First-principles data

half-Heusler ZrIrAs (F-43m), (110) surface plane, 17.2 Å slab / SevenNet-l3i5 (machine-learned potential) / surface energy 1.29 J/m2